{"compound": "orthorhombic NiPt₅GeSi₂", "space_group": "Amm2", "system": "(010)-oriented surface, 11.5 Å film", "method": "r²SCAN", "work function Φ [eV]": 5.2}
{"compound": "orthorhombic AgW₅", "space_group": "Cmmm", "system": "(100)-oriented surface, 9.1 Å film", "method": "HISS", "work function Φ [eV]": 5.1}